{"formula": "BiHfSbSr(11-20) surface", "sg": "R3m, #160", "case": "6.4-Å-thick slab", "xc": "DFT-PBEsol", "mean distance to the closest neighbouring atom [Å]": 2.965, "slab thickness between the outermost nuclei [Å]": 5.005, "closest atom–atom distance [Å]": 2.849}
{"formula": "Sb2SeTe2", "sg": "Cm, #8", "case": "sheet, 2L", "xc": "r²SCAN+rVV10", "remark": "doubtful", "electron affinity χ [eV]": 4.7}
{"formula": "HfN3TiV", "sg": "P3m1, #156", "xc": "DFT (LDA)", "near-Fermi-level density of states (DOS, window half-width ≈ 0.4 eV) [states/eV per atom]": 0.510}
{"formula": "2H-aluminium phosphide", "measured": "AlP (phase not stated): band gap = 2.5 eV (indirect, at low temperature)", "xc": "MS2", "calculated largest energy gap near the Fermi level [eV]": 2.399, "calculated energy separation between the highest filled and lowest empty states [eV]": 2.399}
{"formula": "TaSe4", "sg": "P4/mcc", "xc": "DFT-r2SCAN", "near-Fermi-level density of states (DOS, window half-width ≈ 0.4 eV) [states/eV per atom]": 0.248}
{"formula": "Al2NP", "sg": "R-3m, #166", "xc": "MACE-MPA-0 (machine-learned potential)", "lowest Γ-point phonon frequency excluding acoustic modes (imaginary reported as negative) [cm⁻¹]": 164.1}
{"formula": "C2GeSi4Sn", "sg": "Cm, #8", "xc": "rev-vdW-DF2", "remark": "doubtful: it includes the strain energy of another functional's geometry", "Si4Ge3Sn–Si4C3Sn mixing energy (P3m1 endmembers as reference) [meV/atom]": 106.4}
{"formula": "CrPtSb2", "case": "(10-10) film, roughly 7 Å in thickness, outermost Sb sites occupied by As", "xc": "DFT (LDA)", "magnetic moment per atom [μB/atom]": 0.8}
{"formula": "α-zirconium monosilicide(001) surface", "case": "5.3-Å-thick slab", "xc": "DFT-r2SCAN", "near-Fermi-level density of states (DOS, window half-width ≈ 0.2 eV) [states/eV per atom]": 0.928}
{"formula": "Ag2AlCu2", "sg": "R3m, #160", "xc": "PET-MAD-S 1.6 (machine-learned potential)", "E_f [eV per atom]": 0.0}
{"formula": "BaCaO6Ti2", "sg": "Amm2, #38", "case": "neutral vacancy on the O sublattice (3-fold site), 30-atom host supercell", "xc": "SCAN", "remark": "doubtful: the moment doesn't fit the electron count, so bands are partly filled on this k-mesh", "net spin magnetic moment per cell [μ_B]": 1.655, "largest on-site spin moment [μ_B]": 0.329}
{"formula": "InGaSe2", "sg": "R3m", "case": "sheet, 3 layers", "xc": "MACE-MPA-0+D3(BJ) (machine-learned potential)", "cleaving energy [J/m^2]": 0.3}
{"formula": "AsGa3P2(010) surface", "sg": "Imm2, #44", "case": "11.8-Å-thick slab", "xc": "HSE06@PBE", "calculated smallest direct gap [eV]": 2.061}
{"formula": "SnGe2Si5", "sg": "Amm2", "xc": "DFT-HSE06", "remark": "doubtful: it includes the strain energy of another functional's geometry", "Ge3Si5–Sn3Si5 mixing energy (Amm2 endmembers as reference) [meV/atom]": 13.56}
{"formula": "tetragonal SrTiO3", "sg": "I4/mcm", "case": "(100) surface, 8.3 Å film", "xc": "DFT-PBE", "surface energy per unit area [J/m^2]": 0.9}
{"formula": "CuTa", "sg": "R-3m, #166", "case": "neutral H interstitial, 32-atom host supercell", "xc": "DFT-PBE", "max. displacement of host atoms [Å]": 0.163}
{"formula": "Ge3Si5", "sg": "P-43m, #215", "xc": "GFN1-xTB (tight binding)", "Vickers hardness (empirical model) [GPa]": 6.215, "aggregate compressional wave velocity V_P [km s⁻¹]": 6.412, "transverse acoustic velocity v_T in polycrystalline form [km s⁻¹]": 3.555, "Debye characteristic temperature from elastic data [K]": 415.6}
{"formula": "cobalt(111) surface", "sg": "Fm-3m, #225", "case": "10.1-Å-thick slab", "measured": "Co (fcc, Fm-3m): work function = 5 eV", "xc": "DFT-PBE", "WF [eV]": 5.0}
{"formula": "GeSi", "sg": "P21, #4", "case": "neutral vacancy on the Ge sublattice (site 5 of 8), supercell of 32 atoms, under germanium-rich conditions", "xc": "DFT-PBE", "remark": "doubtful", "formation energy E_f [eV]": 2.6}
{"formula": "MnRu3", "sg": "P63/mmc", "case": "neutral Ru-on-Mn antisite, 24-atom cell, Mn-rich", "xc": "DFT-PBEsol", "formation energy E_f [eV]": 0.2}
{"formula": "Ge2Sb2Se2Te3", "sg": "Cm, #8", "xc": "DFT-PBEsol", "a-axis length [Å]": 13.15, "b [Å]": 5.832, "unit-cell edge length c [Å]": 9.321, "theoretical density [g/cm³]": 6.072, "mean distance to the closest neighbouring atom [Å]": 2.752, "angle β between the conventional lattice vectors a and c [degrees]": 134.7}
{"formula": "AlAs3GaIn(010) surface", "sg": "Imm2, #44", "case": "6.2-Å-thick slab", "xc": "PBE0@PBE", "ionisation energy [eV]": 5.8}
{"formula": "N2TiZr(11-20) surface", "sg": "P-6m2, #187", "case": "6.1-Å-thick slab", "xc": "DFT-PBEsol", "WF [eV]": 3.6}
{"formula": "Pt5S5Se3Te2", "sg": "Cm", "case": "Bi substituting for Pt (next to 1 S, 3 Se and 2 Te), 10% Bi", "xc": "DFT (LDA)", "near-Fermi-level density of states (DOS, window half-width ≈ 0.4 eV) [states/eV per atom]": 0.281}
{"formula": "rock-salt NbC", "sg": "Fm-3m", "case": "(110) surface, 9.4 Å film", "measured": "NbC (Fm-3m): mean surface energy = 2.35 J/m²", "xc": "DFT-PBEsol", "surface energy per unit area [J/m^2]": 3.3}
{"formula": "MoNbS4", "sg": "P-6m2, #187", "xc": "DFT-r2SCAN", "near-Fermi-level density of states (DOS, window half-width ≈ 0.4 eV) [states/eV per atom]": 0.352}
{"formula": "InGaAsBi", "sg": "R3m", "case": "(11-20) surface, 11.0 Å film", "xc": "DFT-r2SCAN", "ionisation energy [eV]": 4.6}
{"formula": "Al6As5P", "sg": "P31m", "case": "(10-10) surface, 12.0 Å film", "xc": "WC", "ionisation energy [eV]": 5.3}
{"formula": "MgScGaO4", "sg": "R3m", "case": "(11-20) surface, 6.6 Å film", "xc": "revTPSS", "remark": "doubtful: it includes the strain energy of another functional's geometry", "surface energy per unit area [J/m^2]": 1.2}
{"formula": "GeSi3(11-20) surface", "sg": "R3m, #160", "case": "H-terminated 5.8 Å slab", "xc": "DFT (LDA)", "calculated smallest direct gap [eV]": 1.384}
{"formula": "BaCaMg8Y2", "sg": "P3m1, #156", "xc": "PET-MAD-S 1.6 (machine-learned potential)", "bulk elastic modulus [GPa]": 30}
{"formula": "B1 magnesia(110) surface", "case": "9.0-Å-thick slab", "measured": "MgO (Fm-3m): mean surface energy = 1.04 J/m² (total surface energy, extrapolated to 0 K, heat of solution)", "xc": "PW91", "remark": "doubtful: it includes the strain energy of another functional's geometry", "surface energy per unit area [J/m^2]": 2.1}